First-principles data

According to DFT-PBEsol, hafnium silver mercury nitride (Hf4AgHgN2) (No. 187) (superlattice with 1/1 periodicity) has a theoretical band gap of 0.00 eV.